First-principles data

r²SCAN shifted to the HSE06 gap run on tetrabasic lead sulfate (Pb5O4(SO4)) finished: refractive index nb at 589 nm = 2.19, index of refraction at 589 nm for light polarized 14° from the c-axis = 2.22, refractive index at 589 nm for light polarized at 13° to a = 2.23
DFT-HSE06 run on triclinic Cu2Fe3V(PO4)6 (P1, triclinic) finished: calculated min. direct gap = 2.41 eV